Calculated properties

We ran HSE06 hybrid DFT on a near-interface C dangling bond (three C–Si back bonds) in model 3 of polar-face 4H-SiC/SiO2 after H addition (0.9 Å into the 4H-SiC from interface 2, the C face, (000-1), of 4H-SiC against SiO2) (remark: one site in one model; a lower structure may be missing; this method missed its lab check) and found that its Eb (positive = bound) vs. H_i at 5.0 Å depth in 4H-SiC, EF = E_VBM of 4H-SiC is 2.66 eV, its ΔEb (positive if bound) with respect to H_i 5.0 Å deep in the 4H-SiC, EF at midgap(4H-SiC) is 4.23 eV and its binding energy (bound if positive) versus interstitial H at a depth of 5.0 Å in 4H-SiC, Fermi energy at the CBM of 4H-SiC is 1.92 eV.